First-principles data

## MgCrO4 [P3121]
PBE results
net magnetization: 0.0 μB/atom

## LuPO4 [I41/a]
r2SCAN results
net magnetization: 0.0 μB/atom

## K2Au [I4/mcm]
PBE results
net magnetization: 0.0 μB/atom

## Mn2CrCl6 [C2/m]
r²SCAN+U+rVV10 results
net magnetization: 0.7 μB/atom